formula	case	method	remark	shift of the vacuum level from the unmodified surface (against the potential deep in the slab) [eV]
initially bare tetragonal SrTiO3(001), SrO-ended, after replacing 9.9 O per nm² by S	1.21 nm² cell	HSE06//r²SCAN+rVV10	the slab may be too thin; this coverage is unstable against its neighbours, or a lower structure was missed	3.36
Si(110), with one H on each top Si atom, after replacing 2.4 H per nm² by I	1.25 nm² cell	rev-vdW-DF2//r²SCAN+rVV10	r2SCAN+rVV10 missed its lab check on level shifts	0.37
H-terminated Ge(111) (one H per top Ge atom) with 3.2 H per nm² additionally adsorbed	1.25 nm² cell	RPBE//r²SCAN+rVV10	a rebuilt layer, which a real surface needn't reach; r2SCAN+rVV10 missed its lab check on level shifts	-0.01
initially bare m-ZrO₂(1̄11) after adsorption of 3.0 HF/nm²	1.33 nm² cell	RPBE//r²SCAN+rVV10	a rebuilt layer, which a real surface needn't reach	-0.18